DFT results

Boltzmann equation in r²SCAN run on BaAg2S2 (space group P-3m1), temperature: 300 finished: mean relative spectral width of the phonon modes at 300 K from Boltzmann transport theory at the r²SCAN level = 12.6 %